Compound & Space group & Case & Functional & Remark & Result \\
\hline
amorphous indium zinc oxide with an atomic In:Zn ratio of 5:1 & - & O atom (bonded to 4 In; 3.03 Å from the defect) at an O vacancy holding one H (charge +1; as H on metal; the missing O was bonded to 2 In and 1 Zn; nearest metals Zn at 1.9 Å, In at 2.2 Å, In at 2.5 Å, Zn at 3.2 Å and In at 3.2 Å) & HSE06 on r2SCAN geometries & such values missed their lab check; a learned potential made the glass; the sign means little, as η is near 1 & quadrupole coupling C_Q of ¹⁷O 2.13 MHz \\
non-crystalline InGaZnO4 carrying 6.9 OH per nm² of surface & - & Sn atom (in C4H12N2Sn; bonded to 2 N, and to 2 O of the surface) of the adsorbed product of the step O-H* + O-Sn(NMe2)3* → (O)2Sn(NMe2)2* + HNMe2 (earlier: Sn(NMe2)4 binds at O-H and loses NMe2 as HNMe2), coverage 0.86 per nm² & PBEsol ΔSCF on r2SCAN+rVV10 geometries & not checked against measurements; one small patch, and a learned potential made the glass; the surface is metastable, as it has a lower form; the product may have lower forms & core-level Sn 3d5/2 binding-energy shift (relative to Sn bonded to 4 N in gaseous Sn(NMe2)4) -0.65 eV \\
fluorite calcium fluoride & - & H in an interstitial position, net spin 1 μB at charge 0 and 0 μB at charge -1 & r2SCAN meta-GGA & one charge is never the lowest (negative U); such barriers missed their lab check, and real ones can be far lower & classical capture barrier from the configuration-coordinate curves (electron capture at charge 0) 0.24 eV; Marcus capture barrier (electron capture at charge 0) 0.21 eV; classical capture barrier from the configuration-coordinate curves (hole capture at charge -1) 0.88 eV; Marcus capture barrier (hole capture at charge -1) 0.83 eV \\
amorphous Ga2O3 & - & Ga atom (bonded to 4 O and 1 H; to 5 O without the defect; 1.74 Å from the defect) at an O vacancy holding two H (charge 0; as two H on metals; the missing O was bonded to 3 Ga; nearest metals Ga at 1.6 Å, Ga at 2.0 Å, Ga at 2.1 Å, Ga at 3.0 Å and Ga at 3.6 Å) & LAK on r2SCAN geometries & such values missed their lab check; a learned potential made the glass & quadrupole coupling C_Q of ⁷¹Ga -8.5 MHz \\
gaseous BMeEt & - & name: ethyl(methyl)boron & binary-encounter-Bethe (BEB) theory on G0W0 levels//ωB97X-D3(BJ) & not checked against measurements & total electron-impact ionization cross section at 50 eV 11.2 Å²; total electron-impact ionization cross section at 70 eV 11.6 Å²; total electron-impact ionization cross section at 100 eV 11.2 Å²; total electron-impact ionization cross section at 200 eV 8.64 Å²; total electron-impact ionization cross section at 500 eV 4.97 Å²; total electron-impact ionization cross section at 1000 eV 2.99 Å² \\
amorphous HfO2 with 6.7 OH per nm², then modified (OH replaced by Br: 6.7 per nm²) & - & recoil ejection of HfBr3 from the surface, kick along the outward normal to the group HfBr3 as a whole with ligands that it shared with its neighbours, which has 2 Hf-O and 1 Br-Hf bonds to the surface and whose Hf lies 2.07 Å below the highest atom, 1.19 nm² cell at 0 K, one trajectory after a recoil of 10.58 eV, the departing fragment being the kicked atoms with any ligands that hung on them, less any that have broken away & r2SCAN molecular dynamics & a learned potential made the glass & greatest force pulling the departing fragment back 4.44 eV/Å; rise of the departing fragment at the greatest force 0.56 Å \\
Si (silicon) & - & vanadium in an interstitial position next to substitutional Au, charge 0, spin 1, about C3v symmetry, nucleus: Si with 4 Si at 2.36 to 2.42 Å and 1 V at 2.74 Å, 2.74 Å from the atom with the most spin, mean of 3 alike & DD-PBE0 on HSE06 geometries & the isotropic part lacks core polarization & isotropic ²⁹Si hyperfine coupling a 3.58 MHz; axial ²⁹Si hyperfine coupling b (A∥ = a + 2b) -4.53 MHz \\
isolated Au adatom at the A-type step (square microfacet) of Hf(0001) & - & - & transition-state theory on RPBE with PBEsol's prefactor & the same calculation in r2SCAN+rVV10 missed its lab check on barriers; the slab's magnetism may be an artefact; the prefactor is assumed, and may be tenfold off & rate per path of descending the step by exchange (25 °C) 8.5e-06 s⁻¹; rate per path of descending the step by exchange (100 °C) 0.024 s⁻¹; rate per path of descending the step by exchange (250 °C) 220 s⁻¹; rate per path of descending the step by exchange (400 °C) 33000 s⁻¹ \\
α-cristobalite SiO2(101) with a single-silanol density of 4.9 nm⁻² & - & band of the O-C stretch of CH3 bonded to O (mixed with the Hf-O stretch of O bonded to C and Hf; the higher in wavenumber of 2 such; one mode per cell) at the reacting site after the step O-Hf(OMe)3* + H2O → O-Hf(OH)(OMe)2* + MeOH (earlier: Hf(OMe)4 monomer binds at O-H and loses OMe as MeOH), 1.6 nm² cell & GGA-PBEsol & such values missed their lab check in r2SCAN+rVV10; the product may have lower forms & harmonic wavenumber 1211 cm-1 \\
fluorinated m-ZrO2(-111) with 18.0 F/nm² & - & reaction Zr* + F* + CF3COOH(g) → Zr(CF3COO)* + HF(g) at a top Zr atom (originally bonded to 6 F; already out on the surface, 6.4 Å from its lattice site), in a rebuilt form of the surface, 1.33 nm² cell & RPBE//r2SCAN+rVV10 & not checked against measurements; a state may be metastable; the surface has many rebuilt forms, and lower ones may exist; the surface is metastable, as it has a lower form & reaction energy of the ligand's uptake 0.86 eV \\
MoP (molybdenum phosphide) & P-6m2, No. 187 & vacancy-mediated Mn diffusion, on Mo's site, paired with a vacancy of Mo & RPBE on r2SCAN geometries & not checked against measurements & solute-vacancy binding energy (positive if they attract) 0.04 eV \\
Si–Si bond breaking by F⁻ attack on SiF3-Si(OH)3 in water (cluster model for Si) & - & 3 further explicit waters, etchant at 1 mol/L, associative path & PBE0-D3(BJ)/SMD//B3LYP-D4 & this method missed its lab check & Gibbs energy of the fourth transition state relative to the separated reactants (Si-O forms and H transfer, 25 °C) 69.6 kJ/mol; Gibbs energy of the fourth intermediate relative to the separated reactants (with the bond broken and a new group on the center, 25 °C) 34.5 kJ/mol; Gibbs energy of the fifth transition state relative to the separated reactants (2 H transfers, 25 °C) 38.2 kJ/mol; Gibbs energy of the product complex relative to the separated reactants (25 °C) -143.0 kJ/mol \\
Al(C2H5)3(a) → Al(C2H5)2(a) + C2H5(a) on Al-terminated Al3Ta(110) with 2.9 adsorbed N(CH3)2 per nm² & - & 1.4 nm² cell & r2SCAN+rVV10//rev-vdW-DF2 & the same calculation in rev-vdW-DF2 missed its lab check on clean surfaces' barriers; it may split as it lands; the layer rearranges into a higher form than its reference, and a lower one may exist & activation barrier from the adsorbed reactant 0.04 eV \\
gaseous SiMe2(NEtMe) & - & name: (ethylmethylamido)dimethylsilicon & binary-encounter-Bethe (BEB) theory on Hartree-Fock orbitals with an ωB97M-V threshold & this method missed its lab check & peak total electron-impact ionization cross section 19.6 Å² \\
gas-phase abstraction from NiCl2 by GeH3 to form NiCl and GeH3Cl & - & - & PW6B95-D3(BJ)//ωB97X-D3(BJ) & the same calculation in ωB97M-V missed its lab check on transition metals' reaction enthalpies & reaction enthalpy at 298 K -57.7 kJ/mol \\
HCOOH* → COOH* + H* on Ru(10-15) precovered with 5.9 C2H5/nm² & - & 1.35 nm² cell & rev-vdW-DF2 & this method missed its lab check on clean surfaces' barriers; the layer has a lower arrangement that the search missed; the search may have missed a lower arrangement of the layer; the clean surface's value is doubtful & energy of the transition state less that on the clean surface, both relative to the gas 1.34 eV \\